{"compound": "amorphous ZrSiON (27.9 at.% Zr, 8.8 at.% Si, 43 at.% O and 20.3 at.% N)", "method": "r2SCAN+rVV10", "remark": "a learned potential made the glass", "specific heat capacity in the harmonic approximation at 500 K [J/(g K)]": 0.574, "specific heat capacity in the harmonic approximation at 600 K [J/(g K)]": 0.597}
{"compound": "amorphous C:H (10 at.% H, 2.588 g/cc)", "method": "r2SCAN+rVV10", "remark": "a learned potential made the glass", "specific heat capacity in the harmonic approximation at 500 K [J/(g K)]": 1.30, "specific heat capacity in the harmonic approximation at 600 K [J/(g K)]": 1.49}
{"compound": "amorphous Co-B-C (19 at.% B and 6 at.% C, balance Co)", "method": "r2SCAN", "remark": "a learned potential made the glass", "specific heat capacity in the harmonic approximation at 500 K [J/(g K)]": 0.496, "specific heat capacity in the harmonic approximation at 600 K [J/(g K)]": 0.506}
{"compound": "amorphous hafnium niobium aluminum lanthanum oxide (Hf0.52Nb0.23Al0.14La0.11O1.99)", "method": "r2SCAN+rVV10", "remark": "a learned potential made the glass", "specific heat capacity in the harmonic approximation at 100 K [J/(g K)]": 0.140, "specific heat capacity in the harmonic approximation at 150 K [J/(g K)]": 0.209, "specific heat capacity in the harmonic approximation at 200 K [J/(g K)]": 0.264, "specific heat capacity in the harmonic approximation at 250 K [J/(g K)]": 0.306, "specific heat capacity in the harmonic approximation at 300 K [J/(g K)]": 0.337, "specific heat capacity in the harmonic approximation at 400 K [J/(g K)]": 0.377}
{"compound": "amorphous Zr3Ni", "method": "r2SCAN", "remark": "a learned potential made the glass", "specific heat capacity in the harmonic approximation at 100 K [J/(g K)]": 0.216, "specific heat capacity in the harmonic approximation at 150 K [J/(g K)]": 0.257, "specific heat capacity in the harmonic approximation at 200 K [J/(g K)]": 0.274, "specific heat capacity in the harmonic approximation at 250 K [J/(g K)]": 0.283, "specific heat capacity in the harmonic approximation at 300 K [J/(g K)]": 0.288, "specific heat capacity in the harmonic approximation at 400 K [J/(g K)]": 0.293}
{"compound": "amorphous silicon boron germanium oxide (Si0.66B0.19Ge0.15O1.905)", "method": "r2SCAN+rVV10", "remark": "a learned potential made the glass; the cells have voids", "specific heat capacity in the harmonic approximation at 500 K [J/(g K)]": 0.907, "specific heat capacity in the harmonic approximation at 600 K [J/(g K)]": 0.968}
{"compound": "amorphous hafnium lanthanum titanium oxide (Hf0.73La0.21Ti0.06O1.895)", "method": "r2SCAN+rVV10", "remark": "a learned potential made the glass", "specific heat capacity in the harmonic approximation at 500 K [J/(g K)]": 0.337, "specific heat capacity in the harmonic approximation at 600 K [J/(g K)]": 0.347}
{"compound": "amorphous Te-Se-As (24 at.% Se and 13 at.% As, balance Te)", "method": "r2SCAN+rVV10", "remark": "a learned potential made the glass", "specific heat capacity in the harmonic approximation at 100 K [J/(g K)]": 0.185, "specific heat capacity in the harmonic approximation at 150 K [J/(g K)]": 0.206, "specific heat capacity in the harmonic approximation at 200 K [J/(g K)]": 0.215, "specific heat capacity in the harmonic approximation at 250 K [J/(g K)]": 0.220, "specific heat capacity in the harmonic approximation at 300 K [J/(g K)]": 0.222, "specific heat capacity in the harmonic approximation at 400 K [J/(g K)]": 0.225}
{"compound": "amorphous Zr53B25Nb22", "method": "r2SCAN", "remark": "a learned potential made the glass", "specific heat capacity in the harmonic approximation at 500 K [J/(g K)]": 0.331, "specific heat capacity in the harmonic approximation at 600 K [J/(g K)]": 0.336}
{"compound": "amorphous HfAlSiON (25.8 at.% Hf, 7.9 at.% Al, 6 at.% Si, 30.2 at.% O and 30.2 at.% N)", "method": "r2SCAN+rVV10", "remark": "a learned potential made the glass", "specific heat capacity in the harmonic approximation at 100 K [J/(g K)]": 0.119, "specific heat capacity in the harmonic approximation at 150 K [J/(g K)]": 0.179, "specific heat capacity in the harmonic approximation at 200 K [J/(g K)]": 0.229, "specific heat capacity in the harmonic approximation at 250 K [J/(g K)]": 0.269, "specific heat capacity in the harmonic approximation at 300 K [J/(g K)]": 0.299, "specific heat capacity in the harmonic approximation at 400 K [J/(g K)]": 0.341}
{"compound": "amorphous Si-Mg-O (cation ratio Si:Mg = 77:23)", "method": "r2SCAN+rVV10", "remark": "a learned potential made the glass", "specific heat capacity in the harmonic approximation at 500 K [J/(g K)]": 0.992, "specific heat capacity in the harmonic approximation at 600 K [J/(g K)]": 1.05}
{"compound": "amorphous Co-Hf-Fe (18 at.% Hf and 12 at.% Fe, balance Co)", "method": "r2SCAN", "remark": "a learned potential made the glass", "specific heat capacity in the harmonic approximation at 500 K [J/(g K)]": 0.304, "specific heat capacity in the harmonic approximation at 600 K [J/(g K)]": 0.306}
{"compound": "amorphous SiN0.471 (2.447 g/cc)", "method": "r2SCAN+rVV10", "remark": "a learned potential made the glass", "specific heat capacity in the harmonic approximation at 500 K [J/(g K)]": 0.899, "specific heat capacity in the harmonic approximation at 600 K [J/(g K)]": 0.941}
{"compound": "amorphous Ge37Se63", "method": "r2SCAN+rVV10", "remark": "a learned potential made the glass", "specific heat capacity in the harmonic approximation at 500 K [J/(g K)]": 0.319, "specific heat capacity in the harmonic approximation at 600 K [J/(g K)]": 0.321}
{"compound": "amorphous Ta84Ba16 oxide", "method": "r2SCAN+rVV10", "remark": "a learned potential made the glass", "specific heat capacity in the harmonic approximation at 100 K [J/(g K)]": 0.135, "specific heat capacity in the harmonic approximation at 150 K [J/(g K)]": 0.191, "specific heat capacity in the harmonic approximation at 200 K [J/(g K)]": 0.234, "specific heat capacity in the harmonic approximation at 250 K [J/(g K)]": 0.266, "specific heat capacity in the harmonic approximation at 300 K [J/(g K)]": 0.290, "specific heat capacity in the harmonic approximation at 400 K [J/(g K)]": 0.323}
{"compound": "amorphous SiAlON (28.4 at.% Si, 7.6 at.% Al, 55.7 at.% O and 8.3 at.% N)", "method": "r2SCAN+rVV10", "remark": "a learned potential made the glass; the cells have voids", "specific heat capacity in the harmonic approximation at 100 K [J/(g K)]": 0.241, "specific heat capacity in the harmonic approximation at 150 K [J/(g K)]": 0.396, "specific heat capacity in the harmonic approximation at 200 K [J/(g K)]": 0.529, "specific heat capacity in the harmonic approximation at 250 K [J/(g K)]": 0.642, "specific heat capacity in the harmonic approximation at 300 K [J/(g K)]": 0.736, "specific heat capacity in the harmonic approximation at 400 K [J/(g K)]": 0.879}